DFT results

| formula | symmetry | theory | result |
|---|---|---|---|
| Nb2Ti2Zr | #13 | r²SCAN | average partial charge on zirconium by Bader partitioning 0.55 e; average partial charge on titanium by Bader partitioning 0.60 e; average partial charge on niobium by Bader partitioning -0.88 e |
| Cs2CuF4 | Cmce | r2SCAN shifted to the HSE06 gap | a-axis refractive index at 589 nm 1.52; real part of the refractive index for E ∥ b at 589 nm 1.54; refractive index at 589 nm for light polarized along c 1.54 |
| Pd6La2AsP | #59 | r²SCAN | imaginary dielectric function ε2 (interband only) at 0.5 eV 40; imaginary dielectric function ε2 (interband only) at 0.75 eV 27; imaginary dielectric function ε2 (interband only) at 1 eV 27; imaginary dielectric function ε2 (interband only) at 1.25 eV 27; imaginary dielectric function ε2 (interband only) at 1.5 eV 21; imaginary dielectric function ε2 (interband only) at 2 eV 15 |
| C12H9EuN2O8 | #9 | r2SCAN+rVV10 | B/G ratio 2.37; longitudinal elastic wave velocity (vl) 4.03 km s⁻¹; shear wave velocity 2.09 km s⁻¹; mean sound speed 2.34 km s⁻¹; θ_Debye 321 K; amorphous limit of the lattice thermal conductivity 0.97 W/mK |
| K2AsH | #63 | r2SCAN+rVV10 | calculated direct gap Eg^dir 1.43 eV |
| V3Cu5TlO13 | #2 | r2SCAN+U | largest spin magnetic moment in an atom-centered sphere 0.72 μ_B |
| AlMgCa3 | #221 | r²SCAN | average partial charge on calcium by Bader partitioning 1.19 e; average partial charge on magnesium by Bader partitioning -1.19 e; average partial charge on aluminum by Bader partitioning -2.38 e |
| Sn2PoS6 | #162 | r2SCAN+rVV10 | average volume per atom 24.4 Å³ per atom |
| Al4IrNiSc2 | #38 | r²SCAN | Bader volume averaged over Sc sites 11.5 Å^3; Bader volume averaged over Ni sites 26.9 Å^3; Bader volume averaged over Ir sites 36.1 Å^3; Bader volume averaged over Al sites 11.5 Å^3 |
| Nb14RhGa | Cmmm | r²SCAN | NN Nb–Rh separation 2.77 Å; Nb–Nb nearest-neighbor distance 2.78 Å; NN Nb–Ga separation 2.83 Å |
| HgTl2CsCl5 | #140 | r2SCAN+rVV10 | energy above hull (E_hull) 9 meV atom⁻¹; cohesive energy 2.79 eV atom⁻¹; density 5.68 g/cm3; heat of formation with spin-orbit effects included -1.325 eV atom⁻¹ |
| Zn2Au4Pd3 | #12 | r²SCAN | R at λ = 450 nm 53 %; R at λ = 550 nm 59 %; R at λ = 633 nm 62 %; R at λ = 650 nm 62 % |
| ScNiZn3 | Pm-3m | r²SCAN | EFG tensor eigenvalue Vzz for Sc 3.10 ×10²¹ V/m²; EFG asymmetry parameter η at the Sc site 0.00; Sc NQCC (absolute value) 16.5 MHz; highest Sc NQR frequency 3.54 MHz; EFG tensor eigenvalue Vzz for Ni -0.88 ×10²¹ V/m²; EFG asymmetry parameter η at the Ni site 0.00 |
| ZrCe3O7 | #63 | r2SCAN+U | saturation magnetization 0.14 T; spin polarization at EF 100 % |
| ordered Ba0.2Ca0.8 | #87 | r²SCAN | EFG tensor eigenvalue Vzz for Ba -1.74 ×10²¹ V/m²; EFG asymmetry parameter η at the Ba site 0.00; Ba NQCC (absolute value) 9.96 MHz; highest Ba NQR frequency 4.98 MHz; EFG tensor eigenvalue Vzz for Ca -0.60 ×10²¹ V/m²; EFG asymmetry parameter η at the Ca site 0.65 |
| Cu2Na2F5 | #12 | HSE06 | maximum absolute local magnetic moment on Cu (atomic-sphere integration) 0.42 μ_B |
| CsIrTe2 | R3m | r2SCAN+rVV10 | electron effective mass in the ab plane 0.30 m_e; electron effective mass along [001] 0.58 m_e |
| Zn6Hf5Sc | #71 | r²SCAN | real permittivity ε′ at 633 nm 4.0; ε″(633 nm) 25 |
| SnAuCa2 | #123 | r²SCAN | imaginary dielectric function ε2 (interband only) at 3 eV 7.4; imaginary dielectric function ε2 (interband only) at 5 eV 4.3 |
| RhSrBaAs | #38 | r2SCAN+rVV10 | 4p orbital population per As atom (occupied states) 4.5; DOS-weighted average of E − EF over occupied As 4p states -2.88 eV |
| Ba6SbI3Br2 | C2/m | r2SCAN+rVV10 | electronic density of states at the Fermi level N(EF) 0.53 per eV per atom |
| IrCa4O6 | #167 | r²SCAN | opaque-surface solar absorptance α_sol 85 %; T_lum (film thickness 10 nm) 86 %; average interband ε₂ between 800 and 2500 nm 1.6 |
| Hf2NiZnN | P4/nmm | r²SCAN | EFG tensor eigenvalue Vzz for Ni -4.35 ×10²¹ V/m²; EFG asymmetry parameter η at the Ni site 0.00; Ni NQCC (absolute value) 17.0 MHz; highest Ni NQR frequency 8.52 MHz; EFG tensor eigenvalue Vzz for Zn -5.27 ×10²¹ V/m²; EFG asymmetry parameter η at the Zn site 0.00 |
| Ni2ZnSbO6 | #146 | r2SCAN+U | 3d orbital population per Zn atom (occupied states) 9.9; DOS-weighted average of E − EF over occupied Zn 3d states -4.93 eV; 3d orbital population per Ni atom (occupied states) 8.1; DOS-weighted average of E − EF over occupied Ni 3d states -3.52 eV; 5s orbital population per Sb atom (occupied states) 0.7; DOS-weighted average of E − EF over occupied Sb 5s states -8.76 eV |